Simulation summary

Crystal; Space group; Case; Theory; Ionization energy [eV]
ordered Sn0.25Si0.25Ge0.5; R3m; (11-20) slab, hydrogen-terminated film, 8.2 Å thick; DFT (PBE); 4.50